Simulation summary

CoRuRh2 in P4/mmm, no. 123
functional: r²SCAN
DOS at E_F: 0.88 per eV per atom

Th2RuB10 in Pbam, no. 55
functional: r²SCAN
resistivity–mean free path product along the worst axis: 30.5 ×10⁻¹⁶ Ω m²

LiTlZnBr4 in P2_1/m, no. 11
functional: r2SCAN+rVV10
CBM effective mass: 0.92 mₑ

Ba2YBiO6 in R-3
functional: r²SCAN
average Bader volume per Ba atom: 23.5 Å^3
average Bader volume per Y atom: 11.9 Å^3
average Bader volume per Bi atom: 12.1 Å^3
average Bader volume per O atom: 14.6 Å^3

Np2PuS6 in Immm, no. 71
functional: r²SCAN
average volume per atom: 23 Å³/atom

Li4MgCd3 in P-4m2
functional: r²SCAN
DOS at E_F: 0.34 per eV per atom

Co2NiPt in P4/mmm
functional: r²SCAN
minimum Co–Co interatomic distance: 2.54 angstrom
nearest-neighbour Ni–Pt distance: 2.54 angstrom

Ag3Sc(AsO4)2 in C2/m, no. 12
functional: r2SCAN shifted to the HSE06 gap
index of refraction for b-polarized light (589 nm): 1.97
principal index of refraction at λ = 589 nm with vibration direction 41° from c: 1.99
index of refraction at 37° to the a-axis for a wavelength of 589 nm: 2.01

Li3NpAs2 in P-3m1, no. 164
functional: r²SCAN
average volume per atom: 18 Å³/atom

ScZr5In2 in Pbam, no. 55
functional: r²SCAN
PDOS(E_F) of scandium 3d orbitals per eV per atom of Sc: 1.00
PDOS(E_F) of zirconium 4d orbitals per eV per atom of Zr: 1.11
PDOS(E_F) of indium 5s orbitals per eV per atom of In: 0.010
PDOS(E_F) of indium 5p orbitals per eV per atom of In: 0.19

TbIrIn in P-62m, no. 189
functional: r²SCAN
EFG tensor eigenvalue V_zz for In: 3.42 ×10²¹ V/m²
In-site field-gradient asymmetry parameter: 0.84
magnitude of e²qQ/h at the In site: 63.8 MHz
highest-frequency In NQR line: 10.0 MHz

ZrRuB4 in Pbam, no. 55
functional: r²SCAN
bare intraband plasma frequency ħω_p: 3.72 eV
minimum unscreened plasma energy over polarizations: 3.31 eV
first (lowest) plasmon energy: 22.89 eV
solar absorptance α_s (opaque): 44 %
T_lum (film thickness 10 nm): 22 %
hyperbolic bandwidth: 0.00 eV

HfTeS in P3m1
functional: r2SCAN+rVV10
ω_p: 0.31 eV
r.m.s. Fermi speed: 2.17 ×10⁵ m/s
min. plasma freq.: 0.11 eV
maximum plasma frequency: 0.37 eV
figure of merit ρλ along the optimal transport axis: 921 ×10⁻¹⁶ Ω m²

Sr7CaCo4Fe4O24 in R3m, no. 160
functional: r2SCAN+U
μ_0M_s: 0.73 T
spin polarization at the Fermi level: 73 %

ZrAl2Si in Cmcm, no. 63
functional: r²SCAN
PDOS(E_F) of zirconium 4d orbitals per eV per atom of Zr: 0.40
PDOS(E_F) of aluminum 3p orbitals per eV per atom of Al: 0.11
PDOS(E_F) of silicon 3p orbitals per eV per atom of Si: 0.21

LaNiCuAl5 in Imm2
functional: r²SCAN
C11: 188 GPa
C12: 66.4 GPa
C13: 45.0 GPa
C22: 192 GPa
C23: 61.2 GPa
C33: 176 GPa